Calculations on the band of the Si-O stretch of OH bonded to Si (mixed with the bend of OH bonded to Si; antisymmetric Si-O stretch of OH bonded to Si; 5 modes per cell) at the reacting site before the step Si-O-H* + HfCl4 → Si-O-HfCl3* + HCl (earlier: SiCl4 binds at O-H and loses Cl as HCl, then H2O replaces the grafted group's Cl with OH, releasing HCl (three times)) on α-cristobalite SiO2(101) surface with 4.9 single silanol groups per nm² (1.6 nm² cell) with rev-vdW-DF2 (remark: not checked against measurements) yield an IR intensity per cell with the field normal to the surface of 300 km/mol.